isolated Mg⁰–Fe⁰ atom pair, state: lowest found, energy reference: free atoms
functional: scalar-relativistic CCSD(T)
remark: not checked against measurements
interaction energy (0.45 Å apart): 855.7 eV
interaction energy (0.5 Å apart): 627.0 eV
interaction energy (0.6 Å apart): 362.3 eV
interaction energy (0.7 Å apart): 225.7 eV
interaction energy (0.8 Å apart): 144.3 eV
interaction energy (0.9 Å apart): 90.99 eV

the gas-phase ion-pair formation e⁻ + Mo(NtBu)H2 → Mo(NtBu)H⁺ + H⁻ + e⁻
functional: r2SCAN-D4//ωB97X-D3(BJ)
remark: not checked against measurements
thermochemical threshold energy at 0 K: 8.53 eV